Formula & Symmetry & System & Method & Remark & Result \\
\hline
an O vacancy in amorphous In-Ga-Zn oxide (In:Ga:Zn = 1:2:1) & - & mean over sites & HISS + transition-state theory with r2SCAN prefactors & a learned potential made the glass; not checked against measurements & log10 vacancy hopping rate [s⁻¹], lowest-E$_{a}$ jump, charge +2, 100 °C 3.8 \\
ferroelectric LiNbO3 & R3c & Fe on Li's site & r2SCAN with HSE06 band edges & such peaks were too low in GaN; this method missed its lab check on levels & free-to-bound emission peak (radiative hole capture, initial q = +1) 2.52 eV \\
pristine W(110) after an uptake of 10.6 O atoms nm⁻² & - & recoil ejection of O from the surface, outward normal impulse on an outermost oxygen atom bound to the surface via 3 tungsten neighbors, recoil energy 7.486 eV, one trajectory in a 0.85 nm² simulation cell at 0 K & r2SCAN molecular dynamics & - & site-projected magnetic moment of the O (atomic spheres) at 5.9 fs 0.00 μ_B; site-projected magnetic moment of the O (atomic spheres) at 13.4 fs 0.00 μ_B; site-projected magnetic moment of the O (atomic spheres) at 24.58 fs 1.16 μ_B; site-projected magnetic moment of the O (atomic spheres) at 37.37 fs 1.34 μ_B; site-projected magnetic moment of the O (atomic spheres) at 58.37 fs 1.45 μ_B \\
the reaction SiH3N(CH3)2* → N(CH3)2* + SiH3* on Si-terminated tetragonal MoSi2(112) precovered with 19.4 Mo per nm² & - & 1.24 nm² cell & rev-vdW-DF2 & this method missed its lab check on clean surfaces' barriers; the barrier may be too high, as the path starts above the reactants' lowest state; the surface itself rearranges; the layer rearranges into a higher form than its reference, and a lower one may exist & E$_{TS}$ relative to the gas-phase reactant -2.44 eV \\